Calculated properties

| compound | space group | system | theory | remark | result |
|---|---|---|---|---|---|
| a-InGaO (In:Ga = 1:5) | - | Ga atom (bonded to 5 O; 3.87 Å from the defect) at an O vacancy holding two H (charge +2; as one H on metal and a hydroxyl; the missing O was bonded to 3 Ga; nearest metals Ga at 1.9 Å, Ga at 1.9 Å, Ga at 3.1 Å, Ga at 3.8 Å and Ga at 3.9 Å) | HSE06 on r²SCAN geometries | such values missed their lab check; a learned potential made the glass | ⁷¹Ga quadrupole coupling constant (C_Q) -32.8 MHz |
| C | Fd-3m | S on C's site next to a vacancy of C, net spin 0 μB at charge 0 and 1 μB at charge -1 | HISS | such values missed their lab check | FWHM at 0 K of the luminescence from electron capture by a centre of charge 0 0.35 eV; PL FWHM (0 K, hole capture, initial charge -1) 0.34 eV |
| gas-phase ligand exchange between HfH3Cl and SiH4 to form HfH4 and SiH3Cl | - | - | collision-limit rate theory on CCSD(T)//ωB97X-D3(BJ) | not checked against measurements; no saddle was found, and the real rate may be far lower | upper-bound log₁₀[k∞(100 °C)/(cm³ molec⁻¹ s⁻¹)] -29.6; upper-bound log₁₀[k∞(200 °C)/(cm³ molec⁻¹ s⁻¹)] -25.3; upper-bound log₁₀[k∞(300 °C)/(cm³ molec⁻¹ s⁻¹)] -22.5; upper-bound log₁₀[k∞(400 °C)/(cm³ molec⁻¹ s⁻¹)] -20.6 |
| zinc-blende GaAs | F-43m | Cu on Ga's site next to Si on As's site, in its lowest form at each charge | hybrid DFT (HSE06) | the pair may not be bound; an unsure charge correction; one charge would lose its carrier to a band | dε(-2/-3)/dP, referenced to the VBM 20 meV/GPa; pressure coefficient of the depth of the (-2/-3) charge transition level below the conduction band edge 97 meV/GPa |